First-principles data

Calculations on NiCl* on Si-terminated NiSi2(111) precovered by N(CH3)2* at 3.5 nm⁻² (1.15 nm² surface supercell) with rev-vdW-DF2 yield a shortest bond from adsorbate Ni to surface Si of 2.28 Å, a shortest bond from adsorbate Ni to surface Ni of 2.65 Å and a Ni-Cl bond length within the adsorbate of 2.23 Å. Calculations on NiCl on Ni/Si-terminated NiSi(111) at an initial Ni adatom coverage of 7.8 × 10¹⁴ cm⁻² (1.16 nm² surface supercell) with rev-vdW-DF2 yield a shortest bond from adsorbate Ni to surface Si of 2.23 Å, a shortest bond from adsorbate Ni to surface Ni of 2.50 Å, a shortest bond from adsorbate Cl to surface Ni of 2.33 Å and a Ni-Cl bond length within the adsorbate of 2.25 Å.